At the r²SCAN+rVV10 level, the (101) surface of Cu2GaAlTe4 (I-4) (ending in Te over Ga, from the bulk band edges) shows an ionization energy of 4.9 eV.
At the hybrid DFT (HSE06) level, a defect pair of an Al-for-Si substitution and an Al-for-Si substitution in zinc blende silicon carbide shows an E_b (Al_{Si}⁻ + Al_{Si}⁻ -> (Al_{Si}-Al_{Si})²⁻, > 0 is attractive) of -0.47 eV.
According to r²SCAN+rVV10, a random alloy of Zn0.743Pb0.257Te (F-43m) (remark: The cell didn't keep the structure that is given, since its atoms moved up to 1.6 Å from their sites and it was strained by 7%, so its values are those of a distorted form) has an alloy formation energy relative to the end members of 20.9 meV per atom, a solid-solution interaction parameter W of 0.219 eV per shared site, a crystal density of 6.24 g/cm3 and a relative volume deviation from Vegard's law of -5.0 %.
According to r²SCAN+U+rVV10, an orthorhombic Tl₂MnF₅·H₂O(100) slab (Cmcm) (top layer Tl, then F) has an azimuthally averaged tensile surface stress of 0.3 N/m.
At the DFT (r2SCAN) level, a tetragonal Al₆RhLa(100) slab (P4/mmm) (top layer 4 Al, then LaRhAl₂) shows a vacuum work function of 4.6 eV.
At the DFT (r2SCAN) level, a rhombohedral TiMgN₂(112̄6) slab (R3̄m) (top layer N, then MgTi, from the bulk band edges) shows an ionization energy of 4.6 eV.
At the r²SCAN+rVV10 level, a (102) slab of příbramite (copper antimony diselenide) (Pnma) (top layer Se, then 2 Cu) shows a Δz of surface Se (positive away from the slab center) of 0.10 Å.
According to r²SCAN with HSE06 band edges, Ho on Mg's site in antifluorite Mg2Sn (Fm-3m) (in the growth that favours it most) has a ΔE_f(q = +1) with the Fermi energy at the VBM of 0.70 eV and a ΔE_f(q = 0) with the Fermi energy at the VBM of 0.84 eV.
According to DFT (r2SCAN), the (001) surface of Sr2CuO2(CO3) (I4/m) (ending in half a plane of O over half a plane of O4C4, half a plane of O and Sr) has an E_CBM − E_SS (lowest unoccupied surface state) of 0.21 eV and an azimuthally averaged tensile surface stress of -1.3 N/m.
At the r²SCAN with HSE06 band edges level, a Sb-for-Sn substitution in chalcopyrite zinc tin phosphide shows a 300 K emission peak width (FWHM) for capture of a VBM hole by the 0 charge state of 0.24 eV.
According to r²SCAN+rVV10 with HSE06 band edges, a Bi self-interstitial in rhombohedral bismuth triiodide (R3̄) (remark: further charges may be stable) has a (3+/-) thermodynamic transition level above the valence band edge of 1.80 eV and a (3+/-) thermodynamic transition level below the conduction band edge of 1.28 eV.
According to DFT (r2SCAN), a cubic Co₁₆Hf₆Si₇(110) slab (Fm3̄m) (top layer a half-occupied layer of Co, then 2 Hf) has a vacuum work function of 4.3 eV.